Calculated properties

r2SCAN run on GeSi3 (Pmma), -1% uniaxial strain along [100] finished: lattice constant a = 3.847 Å, lattice constant b = 3.890 Å, lattice constant c = 11.01 Å, density = 3.163 g/cm³, mean distance to the nearest neighbour = 2.363 Å, shortest distance from Si to its first shell of neighbours = 2.353 Å
PBEsol run on rhombohedral RbInO2 (#160) finished: static permittivity = 11